DFT (PBEsol) gives the (100) surface of PtPdSi2 (Pmn21) (7.1 Å film) a mean distance to the closest neighbouring atom of 2.376 Å, a z_max − z_min of the slab's atomic positions of 5.260 Å and a shortest interatomic distance d_min of 2.342 Å.